{"formula": "GeO6TeZn", "sg": "P312", "xc": "DFT (r2SCAN)", "k²_max (thickness-shear mode) [%]": 0.0, "thin-film piezo coefficient e31f (max.) [C m⁻²]": 0.07, "maximum energy harvesting figure of merit [GPa]": 0.05}
{"formula": "YBi2NiO6", "sg": "R3", "xc": "r²SCAN+U and HSE06", "k²_max (thickness-shear mode) [%]": 17.0, "thin-film piezo coefficient e31f (max.) [C m⁻²]": 3.19, "maximum energy harvesting figure of merit [GPa]": 25.8}
{"formula": "BeCu2S4Si", "sg": "I-42m", "xc": "DFT (r2SCAN)", "k²_max (thickness-shear mode) [%]": 0.3, "thin-film piezo coefficient e31f (max.) [C m⁻²]": 0.11, "maximum energy harvesting figure of merit [GPa]": 0.2}
{"formula": "calcium monoaluminate (CaAl2O4)", "sg": "P2_1", "xc": "DFT (r2SCAN)", "k²_max (thickness-shear mode) [%]": 2.4, "thin-film piezo coefficient e31f (max.) [C m⁻²]": 0.38, "maximum energy harvesting figure of merit [GPa]": 1.8}
{"formula": "O7ReTb3", "sg": "Amm2", "xc": "r²SCAN and HSE06", "k²_max (thickness-shear mode) [%]": 7.0, "thin-film piezo coefficient e31f (max.) [C m⁻²]": 1.01, "maximum energy harvesting figure of merit [GPa]": 5.3}
{"formula": "Ag2CuTe4V", "sg": "P-42m", "xc": "r²SCAN+rVV10 and r²SCAN", "k²_max (thickness-shear mode) [%]": 3.0, "thin-film piezo coefficient e31f (max.) [C m⁻²]": 0.23, "maximum energy harvesting figure of merit [GPa]": 0.56}
{"formula": "P2RhSi3", "sg": "P1", "xc": "DFT (r2SCAN)", "k²_max (thickness-shear mode) [%]": 0.1, "thin-film piezo coefficient e31f (max.) [C m⁻²]": 0.18, "maximum energy harvesting figure of merit [GPa]": 0.2}
{"formula": "AgSiP", "sg": "R3m", "xc": "DFT (r2SCAN)", "k²_max (thickness-shear mode) [%]": 0.5, "thin-film piezo coefficient e31f (max.) [C m⁻²]": 0.24, "maximum energy harvesting figure of merit [GPa]": 0.49}
{"formula": "Nb2Ru3Sn2", "sg": "R3m", "xc": "DFT (r2SCAN)", "k²_max (thickness-shear mode) [%]": 3.7, "thin-film piezo coefficient e31f (max.) [C m⁻²]": 2.02, "maximum energy harvesting figure of merit [GPa]": 7.6}
{"formula": "As2CaS4", "sg": "P1", "xc": "r²SCAN+rVV10 and r²SCAN", "k²_max (thickness-shear mode) [%]": 5.2, "thin-film piezo coefficient e31f (max.) [C m⁻²]": 1.22, "maximum energy harvesting figure of merit [GPa]": 4.5}
{"formula": "ordered Hg0.25Cd0.75S", "sg": "Pmn2_1", "xc": "r²SCAN+rVV10 and r²SCAN", "k²_max (thickness-shear mode) [%]": 7.0, "thin-film piezo coefficient e31f (max.) [C m⁻²]": 0.59, "maximum energy harvesting figure of merit [GPa]": 3.4}
{"formula": "ZnGaON", "sg": "Pmc21", "xc": "DFT (r2SCAN)", "k²_max (thickness-shear mode) [%]": 5.7, "thin-film piezo coefficient e31f (max.) [C m⁻²]": 0.85, "maximum energy harvesting figure of merit [GPa]": 8.0}
{"formula": "ordered Mg0.5Cd0.5Se", "sg": "Cm", "xc": "r²SCAN+rVV10 and r²SCAN", "k²_max (thickness-shear mode) [%]": 3.4, "thin-film piezo coefficient e31f (max.) [C m⁻²]": 0.27, "maximum energy harvesting figure of merit [GPa]": 1.0}
{"formula": "Ag3Se4V", "sg": "P-43m", "xc": "r²SCAN+rVV10 and r²SCAN", "k²_max (thickness-shear mode) [%]": 4.3, "thin-film piezo coefficient e31f (max.) [C m⁻²]": 0.19, "maximum energy harvesting figure of merit [GPa]": 0.61}
{"formula": "MnO14P4V", "sg": "P1", "xc": "r²SCAN+U and HSE06", "k²_max (thickness-shear mode) [%]": 1.4, "thin-film piezo coefficient e31f (max.) [C m⁻²]": 0.45, "maximum energy harvesting figure of merit [GPa]": 1.4}
{"formula": "AsO4TlZn", "sg": "P2_1", "xc": "DFT (r2SCAN)", "k²_max (thickness-shear mode) [%]": 1.8, "thin-film piezo coefficient e31f (max.) [C m⁻²]": 0.27, "maximum energy harvesting figure of merit [GPa]": 0.65}